Within r²SCAN+rVV10, a C atom (in C2H5Zn; bonded to 2 H, C and Zn) of reacted ZnEt2 (split into C2H5Zn (on O) and C2H5 (on In)) on bare amorphous InGaZnO4 (coverage 0.86 per nm²) (remark: one small patch, and a learned potential made the glass; other products may be lower) is found to have a d_min(C–H) of 1.09 Å, a maximum C–H bond length of 1.10 Å, a r(C-C) of 1.53 Å, an interatomic distance between bonded C and Zn atoms of 1.94 Å and a vertical position with respect to the top non-H surface atom prior to adsorption of -0.1 Å.

A C atom (in C2H6HfN; bonded to 3 H and N; one of 2 alike) of the adsorbed product of the step O-H* + (O)2Hf(NMe2)2* → (O)3Hf(NMe2)* + HNMe2 (earlier: Hf(NMe2)4 binds at O-H and loses NMe2 as HNMe2, then the grafted group loses NMe2 as HNMe2 to another O-H) on hydroxylated monoclinic HfO2 (-111) facet with 2.3 terminal OH and 2.3 μ-OH groups per nm² (coverage 0.76 per nm²) was studied in r²SCAN+rVV10 (remark: the product may have lower forms), where its d_min(C–H) equals 1.09 Å, its maximum C–H bond length equals 1.10 Å, its interatomic distance between bonded C and N atoms equals 1.44 Å and its vertical position with respect to the top non-H surface atom prior to adsorption equals 3.6 Å.

Within r²SCAN+rVV10, a C atom (in C7H12HfNS; bonded to 3 H and N; one of 2 alike) of the adsorbed product of the step O-Hf(C5H5)(NMe2)2* + H2S → O-Hf(C5H5)(NMe2)(SH)* + HNMe2 (earlier: HfCp(NMe2)3 binds at O-H and loses NMe2 as HNMe2) on α-cristobalite SiO2(101) with 4.9 Q³ silanols/nm² (coverage 0.61 per nm²) (remark: the product may have lower forms) is found to have a d_min(C–H) of 1.09 Å, a maximum C–H bond length of 1.10 Å, an interatomic distance between bonded C and N atoms of 1.45 Å and a vertical position with respect to the top non-H surface atom prior to adsorption of 2.9 Å.

A C atom (bonded to 3 H and N; one of 8 alike) of intact adsorbed Hf(NMe2)4 on (0001) surface of ruthenium with every fcc hollow occupied by one hydrogen atom (coverage 0.99 per nm²) was studied in r²SCAN+rVV10 (remark: partly dissociated, with a bond stretched by over 18%; a bond of the surface opens), where its d_min(C–H) equals 1.09 Å, its maximum C–H bond length equals 1.10 Å, its interatomic distance between bonded C and N atoms equals 1.45 Å and its vertical position with respect to the top non-H surface atom prior to adsorption equals 3.8 Å.

A C atom (in CH3AlCl; bonded to 3 H and Al) of the adsorbed product of the step O-H* + AlMe2Cl → O-AlMeCl* + CH4 on hydroxylated α-Al2O3(0001) termination with 15.3 μ-OH/nm² (coverage 0.73 per nm²) was studied in r²SCAN+rVV10 (remark: the product may have lower forms), where its d_min(C–H) equals 1.09 Å, its maximum C–H bond length equals 1.10 Å, its interatomic distance between bonded C and Al atoms equals 2.00 Å and its vertical position with respect to the top non-H surface atom prior to adsorption equals 2.6 Å.

A C atom (in C2H5; bonded to 3 H and C, and to Mo of the surface; one of 2 alike) of the adsorbed product of the step ZnEt* → Zn* + Et* (earlier: ZnEt2 dissociates at its bond to Et) on bare Mo(110) slab (coverage 0.89 per nm²) was studied in r²SCAN+rVV10 (remark: the product may have lower forms), where its d_min(C–H) equals 1.09 Å, its maximum C–H bond length equals 1.15 Å, its r(C-C) equals 1.52 Å, its adsorbate–surface C–Mo bond length equals 2.52 Å and its vertical position with respect to the top non-H surface atom prior to adsorption equals 2.6 Å.